We ran DFT (r2SCAN) on In substituting for Hf (site 1 of 3) in Hf3SnO8 (P2) (1 in 6) and found that its lattice parameter a is 4.890 angstrom, its length of lattice vector b is 5.755 angstrom, its unit cell dimension c is 5.248 angstrom, its mean dopant–neighbour distance over the 6 closest atoms is 2.168 angstrom and its relative change in volume per atom is 1.226 %.

We ran DFT (r2SCAN) on a substitutional Si impurity at the As site (next to 1 Al and 3 In) in AlIn2As2Sb (Cm) (1 out of 12) and found that its lattice parameter a is 14.35 angstrom, its length of lattice vector b is 4.254 angstrom, its unit cell dimension c is 6.174 angstrom, its mean dopant–neighbour distance over the 4 closest atoms is 2.525 angstrom and its relative change in volume per atom is -0.197 %.

When a substitutional Hf impurity at the Al site in MoSi2-type AlCr2 (1 out of 9) is calculated with DFT (r2SCAN), the lattice parameter a is 2.940 angstrom, the unit cell dimension c is 8.760 angstrom, the mean dopant–neighbour distance over the 14 closest atoms is 2.770 angstrom and the relative change in volume per atom is 2.217 %.

When a substitutional Sb impurity at the S site (site 5 of 7) in Sn3HfS7Se (Cm) (1 out of 14) is calculated with r2SCAN+D3(BJ), the lattice parameter a is 24.40 angstrom, the length of lattice vector b is 3.689 angstrom, the unit cell dimension c is 6.595 angstrom, the mean dopant–neighbour distance over the 3 closest atoms is 2.821 angstrom and the relative change in volume per atom is 0.774 %.